DFT results

Task: estimate the ωB97M-V//ωB97X-D3(BJ) result for the gas-phase dissociative electron attachment e⁻ + AcOMe → CH3CO⁻ + OCH3 (parent molecule: methyl acetate) (remark: not checked against measurements).
Answer: minimum energy thermochemically required for the reaction at 0 K 3.82 eV